Calculated properties

DFT (LDA) predicts that In3PAs2 (P3m1) has a formation energy from the elements of -0.20 eV/atom.